We ran transition-state theory on optB88-vdW//r2SCAN+rVV10 on tetrakis(ethylmethylamido)hafnium adsorbed on a full inhibitor layer of butanethiol (bound by BuSH + OH* → C4H9S* + H2O; 3.3 per nm²) on a-HfO2 with a surface OH coverage of 6.7 per nm² (1.19 nm² cell, gas at 10 Pa) (remark: not checked against measurements; one patch of a glass that a learned potential made; with estimated vibrations) and found that its lg θeq for molecular adsorption at 250 °C, with no reactions considered is -6.0. We ran r²SCAN on an O atom (bonded to 1 In and 3 Zn; 3.41 Å from the defect) at an O vacancy (charge 0; the missing O was bonded to 2 In, 1 Ga and 1 Zn; nearest metals In at 1.8 Å, Zn at 1.9 Å, Ga at 2.2 Å, In at 2.7 Å and Zn at 3.2 Å) in InGaZnO4 in the amorphous phase (remark: such values missed their lab check; a learned potential made the glass) and found that its ¹⁷O QCC (C_Q) is 3.58 MHz and its electric field gradient asymmetry parameter is 0.76.